{"formula": "gaseous Mn(CO)3", "case": "name: tricarbonylmanganese", "xc": "binary-encounter-Bethe (BEB) theory on Hartree-Fock orbitals with an ωB97M-V threshold", "remark": "not checked against measurements; Hartree-Fock's electronic state may differ from DFT's", "electron-impact total ionization cross section (TICS) at 50 eV [Å²]": 9.41, "electron-impact total ionization cross section (TICS) at 70 eV [Å²]": 10.5, "electron-impact total ionization cross section (TICS) at 100 eV [Å²]": 10.9, "electron-impact total ionization cross section (TICS) at 200 eV [Å²]": 9.48, "electron-impact total ionization cross section (TICS) at 500 eV [Å²]": 6.07, "electron-impact total ionization cross section (TICS) at 1000 eV [Å²]": 3.82}
{"formula": "gas-phase reaction ZnF2 → ZnF + F", "xc": "ωB97M-V//PBE0-D3(BJ)", "reaction enthalpy ΔrH at T = 298 K [kJ/mol]": 498.6}
{"formula": "bulk solid CuCl", "sg": "F-43m", "case": "etch reaction CuCl(s) + 2 CNCH3(g) → CuCl(CNCH3)2(g)", "xc": "RPBE//r2SCAN+rVV10", "remark": "only r2SCAN+rVV10 has a lab check's verdict", "overall ΔE per removed atom [eV]": -1.35}
{"formula": "amorphous oxide with a metal composition of In:Ga:Zn = 3:1:1", "case": "O atom (bonded to 3 In and 1 Zn; 3.44 Å from the defect) at an O vacancy holding one H (charge -1; as H on metal; the missing O was bonded to 2 In and 1 Zn; nearest metals Ga at 1.1 Å, Zn at 1.8 Å, Zn at 2.0 Å, In at 3.3 Å and Zn at 3.4 Å)", "xc": "LAK on r2SCAN geometries", "remark": "such values missed their lab check; a learned potential made the glass; it may ionize in a larger cell; metals trap two of the electrons, and in HSE06 such forms are almost never as stable as charge +1", "nuclear quadrupole coupling constant C_Q of ¹⁷O [MHz]": -1.68}
{"formula": "Cd atom dissolved interstitially in amorphous SiO2", "case": "EF = (E_VBM + E_CBM)/2", "xc": "PBEsol on r2SCAN geometries", "remark": "not checked against measurements; a learned potential made the glass; no lower charge was tried", "minimum-energy charge state q [e]": 0.00}
{"formula": "elementary step OCH(O)NCHO* + * → OCHNCHO* + O* on Cu(111)", "xc": "optB88-vdW//rev-vdW-DF2", "remark": "not checked against measurements", "reaction energy with each species adsorbed separately [eV]": -0.53}
{"formula": "gas-phase reaction AlH2(SiH3) → AlH + SiH4", "xc": "r2SCAN-D4//PBE0-D3(BJ)", "remark": "not checked against measurements", "one-step activation enthalpy at 298 K [kJ/mol]": 165.4}
{"formula": "gas-phase TaF2Cl3 fragmenting into TaF2Cl2 and atomic chlorine", "xc": "PBE0-D3(BJ)//ωB97X-D3(BJ)", "remark": "not checked against measurements", "dissociation energy at 0 K [eV]": 3.99}
{"formula": "process NiBr(g) + e⁻ → Ni⁺(g) + Br(g) + 2e⁻", "xc": "ωB97M-V//ωB97X-D3(BJ)", "remark": "not checked against measurements; includes a large, rough spin-orbit shift", "thermochemical threshold at 0 K [eV]": 10.95}
{"formula": "nickel-doped ZrO2 in the polar Pca2_1 phase, Ni on 6.25% of cation sites with compensating V_O on 3.12% of O sites", "case": "fully relaxed, single Zr30Ni2O62 SQS", "xc": "LDA", "remark": "not checked against measurements; the gap is narrow, which makes responses unsure", "orientationally averaged ε∞": 5.58}
{"formula": "gas-phase dissociative electron attachment e⁻ + GeCl4(NMe3) → GeCl4⁻ + NMe3", "xc": "B2GP-PLYP-D3(BJ)//ωB97X-D3(BJ)", "remark": "not checked against measurements", "thermochemical threshold at 0 K [eV]": -1.55}
{"formula": "intermediate of the gas-phase oxidative addition Ir(EtCp) + CH4 → IrH(EtCp)(CH3)", "case": "on the triplet surface, with both reactant-side and product-side bonds", "xc": "ωB97X-D3(BJ)", "entropy difference ΔS vs. free reactants (298 K, 1 bar) [J/(mol K)]": -135.2, "Ir–H distance for the extra bond between the two reactants [angstrom]": 2.00, "Mayer bond order of the extra iridium–hydrogen bond connecting the two reactant fragments": 0.17, "total Hirshfeld charge of the reactant 1 fragment [e]": -0.10, "net spin population on the first reactant fragment": 1.85}
{"formula": "the aqueous reaction H2O + Si(OH)3(SnH3) → Si(OH)4 + SnH4", "case": "undissociated molecules at 1 mol/L in pure water, no explicit solvent", "xc": "DLPNO-CCSD(T)/CBS//B3LYP-D4 plus ωB97M-V/SMD solvation", "remark": "checked against only a few measurements", "free energy of reaction ΔGr (T = 25 °C) [kJ/mol]": -104.4}
{"formula": "one Mn atom on free-standing pristine monolayer InSe", "xc": "RPBE on r2SCAN+rVV10 geometries", "remark": "not checked against measurements; the top is a crossing of two electronic states; may not be converged; a trap on the path costs more to leave", "out-of-plane migration barrier through the layer from the landing site [eV]": 0.06}
{"formula": "Cu2O(100) with 5.6 bridging OH per nm² (a model of copper's native oxide)", "case": "reaction O-H* + MoOF4 → O-MoOF3* + HF, 1.43 nm² cell", "xc": "r2SCAN+rVV10", "dTS(H–F) of the bond formed in the reaction [angstrom]": 0.99, "dTS(Mo–O) of the bond formed in the reaction [angstrom]": 2.07, "dTS(O–H) of the bond cleaved in the reaction [angstrom]": 1.46, "dTS(Mo–F) of the bond cleaved in the reaction [angstrom]": 2.53, "lower bound for the imaginary normal-mode frequency of the first-order saddle point [cm^-1]": 94, "zero-point correction to the TS energy referenced to the separated reactants [eV]": -0.03}
{"formula": "low quartz (SiO2)", "case": "defect pair of an O vacancy and As substituting for Si, N↑ − N↓ equivalent to 0 μB at q = +1 and 1 μB at q = 0, higher-lying local minimum at q = 0", "xc": "HISS", "remark": "one vibration describes it poorly; from an extrapolated curve; such barriers missed their lab check, and real ones can be far lower", "classical activation energy for electron capture at charge +1, from the CC diagram [eV]": 0.12, "Marcus-theory energy barrier to electron capture, initial charge +1 [eV]": 0.02}
{"formula": "electron-attachment-induced cleavage of vapor-phase SiF2Br2 into neutral SiFBr2 and the atomic fluorine anion", "xc": "ωB97M-V//ωB97X-D3(BJ)", "remark": "not checked against measurements", "thermochemical threshold at 0 K [eV]": 3.30}
{"formula": "Si(111), with one H on each top Si atom", "case": "ordered monolayer of the alkene C10H20 (Si-H* + R-CH=CH2 → Si-CH2CH2R*, R = octyl), 5.21 molecules per nm², 2 per cell", "xc": "rev-vdW-DF2", "remark": "this kind of calculation missed its lab check", "SAM thickness (uncoated surface's top atom to molecules' top atom, H atoms excluded) [angstrom]": 13.1}
{"formula": "amorphous In-Ga-Zn oxide (In:Ga:Zn = 2:1:3)", "case": "O atom (bonded to 3 In and 1 Zn; to 2 In and 2 Zn without the defect; 3.05 Å from the defect) at interstitial H (charge +1; as a hydroxyl; nearest metals Zn at 2.5 Å, In at 2.7 Å, In at 2.7 Å, In at 2.7 Å and Zn at 2.9 Å)", "xc": "r2SCAN", "remark": "not checked against measurements; a learned potential made the glass; includes a lasting rearrangement of the glass; without the cell's charged background, about 0.2 eV higher per unit of positive charge; with the core hole its sign may differ", "initial-state ΔBE(O 1s) vs. the O mean in the defect-free film [eV]": -0.36, "O 1s binding energy shift without final-state effects, relative to the same atom in the absence of the defect [eV]": 0.00}
{"formula": "reactant complex of the gas-phase ligand exchange Ti(N(CH3)2)3Cp + AlH3 → TiH(N(CH3)2)2Cp + AlH2(N(CH3)2)", "case": "multiplicity: singlet", "xc": "PW6B95-D3(BJ)//ωB97X-D3(BJ)", "remark": "not checked against measurements", "relative enthalpy ΔH at 298 K (isolated reactants taken as zero) [kJ/mol]": -130.5}
{"formula": "NH2 on an unpassivated rutile TiO2(110) surface", "case": "associative (non-dissociative) adsorption at 0.87 nm⁻²", "xc": "r2SCAN+rVV10", "remark": "not checked against measurements; depends on the slab's thickness", "adsorption energy E_ads (negative = exothermic) [eV]": -1.26}
{"formula": "gas-phase reaction AlH2(OEt) → AlH2 + OEt", "xc": "PBE0-D3(BJ)", "d(Al-O) to the leaving ligand in the reactant [angstrom]": 1.687, "overall Wiberg-Mayer bond order between the leaving ligand and the rest of the complex": 0.84, "relaxed force constant of the dissociating bond [N/m]": 406, "Σq_Bader over the atoms of the leaving ligand, reactant state [e]": -0.84, "unrelaxed electronic dissociation energy [kJ/mol]": 480}
{"formula": "short-circuited Pt(001)/PbTiO3(001)/Pt(001) capacitor with a tetragonal P4mm film", "case": "17 cation planes thick, ending in TiO2, fcc Pt strained to fit the film, abrupt single-domain model, with Zr in place of all the outermost cations at its top interface, polarized away from the top interface, planes counted from the interface that the polarization points away from", "xc": "r2SCAN+rVV10", "remark": "not checked against measurements", "out-of-plane polar shift between the cation and anion sublattices at cation layer 13 [angstrom]": 0.35, "out-of-plane polar shift between the cation and anion sublattices at cation layer 14 [angstrom]": 0.48, "out-of-plane polar shift between the cation and anion sublattices at cation layer 15 [angstrom]": 0.35, "out-of-plane polar shift between the cation and anion sublattices at cation layer 16 [angstrom]": 0.44, "out-of-plane polar shift between the cation and anion sublattices at cation layer 17 [angstrom]": 0.43}
{"formula": "aqueous half-reaction [MoCl3(OH)2(H2O)]⁻ + H⁺ + e⁻ ⇌ [MoCl3(OH)(H2O)2]⁻", "xc": "ωB97M-V/C-PCM//B3LYP-D4 with no outer waters", "remark": "the same calculation in ωB97M-V/SMD missed its lab check", "standard electrode potential vs SHE [V]": 0.05}